Calculated properties

La3Ru2Ge3 (C2/m), -1% biaxial strain in the (010) plane; r2SCAN+D3(BJ); electronic DOS in a window of about ±0.2 eV centered on the Fermi energy 0.494 states/eV per atom; elastic strain energy 2.097 meV per atom; mean in-plane stress σ∥ (positive = tensile) -1.472 GPa
La3Zn2N3P2 (I4/mmm, no. 139); vdW-DF2; electronic DOS in a window of about ±0.2 eV centered on the Fermi energy 0.435 states/eV per atom
TiAu4 (C2/m, no. 12); HSE06; electronic DOS in a window of about ±0.2 eV centered on the Fermi energy 0.347 states/eV per atom; total energy with respect to the I4/m structure 54.05 meV per atom
MnPtCu2 (P4/mmm, no. 123), under 2.5 GPa pressure; r2SCAN; electronic DOS in a window of about ±0.2 eV centered on the Fermi energy 0.217 states/eV per atom; average electron speed at the Fermi level 7.811 10⁵ m/s; spin polarization near EF -11.61 %; maximum local spin moment 4.152 μ_B
TiAu3 (Pmmn, no. 59); HSE06; electronic DOS in a window of about ±0.2 eV centered on the Fermi energy 0.405 states/eV per atom
CoAu4Mg3 (I4/mmm, no. 139); PBEsol+SOC; electronic DOS in a window of about ±0.2 eV centered on the Fermi energy 0.646 states/eV per atom; maximum local spin moment 1.581 μ_B; maximum absolute local orbital moment 0.139 μ_B
CaSc2TiP4 (P2/m); HSE06; electronic DOS in a window of about ±0.2 eV centered on the Fermi energy 0.099 states/eV per atom
Hf2Zr3N5 (I4/mmm, no. 139); PBEsol; electronic DOS in a window of about ±0.2 eV centered on the Fermi energy 0.317 states/eV per atom
Pd3Au3In2 (Pmmm, no. 47), uniaxial [001] strain of -1.5%; TPSS (remark: doubtful: the k-mesh, or the interpolation on it, may be too coarse); electronic DOS in a window of about ±0.2 eV centered on the Fermi energy 0.375 states/eV per atom
SrRh2O6 (P-31m, no. 162); r2SCAN-L; electronic DOS in a window of about ±0.2 eV centered on the Fermi energy 0.737 states/eV per atom; spin polarization near EF 21.66 %; maximum local spin moment 0.573 μ_B
VPt2Te6 (P-3m1, no. 164); TM; electronic DOS in a window of about ±0.2 eV centered on the Fermi energy 0.498 states/eV per atom; spin polarization near EF 62.91 %; maximum local spin moment 1.850 μ_B
W2ReSSe5 (Cm, no. 8); r2SCAN+D3(BJ); electronic DOS in a window of about ±0.2 eV centered on the Fermi energy 0.429 states/eV per atom
GaBiSe2Te (P3m1, no. 156); rev-vdW-DF2; electronic DOS in a window of about ±0.2 eV centered on the Fermi energy 0.098 states/eV per atom
WAu4 (I4/m, no. 87), uniaxial [100] strain of +2%; WC (remark: doubtful: the average over energy may be far from the value at the Fermi level itself, and can even change the other way); electronic DOS in a window of about ±0.2 eV centered on the Fermi energy 0.974 states/eV per atom
LaRu2SiP (I4mm); PBEsol; electronic DOS in a window of about ±0.2 eV centered on the Fermi energy 0.440 states/eV per atom
HgPt5Pd2 (I4/mmm, no. 139); LDA+SOC; electronic DOS in a window of about ±0.2 eV centered on the Fermi energy 1.212 states/eV per atom